Crystal, Symmetry, Method, Remark, Formation energy per atom [eV per atom]
intermetallic Ca2AuGa, "Amm2, no. 38", r2SCAN+D3(BJ)-ATM+SOC, doubtful: it includes the strain energy of another functional's geometry, -0.67
intermetallic Zr4CoNiPt2, "Pm, no. 6", GGA-PBEsol, -, -0.75
cadmium mercury telluride CdHg2Te3, "Cc, no. 9", GGA-PBEsol, -, -0.22
Ti4TaRu3Al2, P4mm, PET-MAD-S 1.6 (machine-learned potential), doubtful: it relaxed to a cell whose proportions differ from the given one's by over 8%, -0.54
ordered In0.2Ga0.8As0.8Sb0.2, "Imm2, no. 44", GGA-PBEsol, -, -0.23
PdRb2F3Br, "Amm2, no. 38", vdW-DF-C09, doubtful: it includes the strain energy of another functional's geometry, -2.14
Ba7Sb4O, "C2/m, no. 12", r²SCAN, -, -1.50
Pd2CuSn4, R-3m, PET-OMat-S (machine-learned potential), -, -0.31
Y2PTe, "P63/mmc, no. 194", r2SCAN+SOC, doubtful: it includes the strain energy of another functional's geometry, -1.83
intermetallic MoRu2Ni, "Imm2, no. 44", vdW-DF2, doubtful: it includes the strain energy of another functional's geometry, 0.15
indium bismuth oxide InBiO2, "R-3m, no. 166", HSE, doubtful: it includes the strain energy of another functional's geometry, -1.17
scandium gallium nitride ScGa2N3, "Cmc21, no. 36", PET-OMat-S (machine-learned potential), -, -0.88